Computed values

Formula, Symmetry, Case, Theory, BEEF-vdW ensemble spread of the S* binding energy [eV]
(100)-oriented Cu3Al surface, Pmmn, slab: large, the study of adsorption in BEEF-vdW (on RPBE's structures), 0.16